DFT results

1. hexagonal C(0001) on rhombohedral RhF3(0001): r2SCAN+rVV10 (remark: this method failed a lab check: work of separation) separation work 0.592 J/m²